DFT results

Crystal	Case	Functional	Remark	Result
non-crystalline Ge<sub>29</sub>Si<sub>32</sub>Se<sub>39</sub>	-	r2SCAN with HSE06's shift	a learned potential made the glass	RI at 1550 nm 3.229
non-crystalline (ZrO<sub>2</sub>)<sub>0.61</sub>(Y<sub>2</sub>O<sub>3</sub>)<sub>0.182</sub>(La<sub>2</sub>O<sub>3</sub>)<sub>0.117</sub>(HfO<sub>2</sub>)<sub>0.091</sub>	-	r2SCAN+rVV10	a learned potential made the glass	volumetric mass density 5.798 g/cm3; Young's modulus of elasticity 119.674 GPa; cation coordination number (mean) 6.387; average bond length d<sub>avg</sub> 2.241 Å; energy of formation -3.753 eV/atom
non-crystalline Al<sub>40</sub>O<sub>60</sub> (at.%)	Yb<sub>Al</sub>, averaged over sites, Fermi level at the valence band maximum, both Yb and Al referenced to their fcc phases	r²SCAN	the same calculation in HSE06 failed its lab check; a learned potential made the glass; a lower structure may be missing	E<sub>form</sub> for charge state +1 0.65 eV
non-crystalline (Al<sub>2</sub>O<sub>3</sub>)<sub>0.242</sub>(SnO<sub>2</sub>)<sub>0.398</sub>(ZnO)<sub>0.36</sub>	-	r2SCAN+rVV10	a learned potential made the glass; this method failed its lab check; its conductivities tend to be low	Allen–Feldman (AF) thermal conductivity at T = 300 K 0.840 W/mK; thermal diffusivity (300 K) 0.336 mm²/s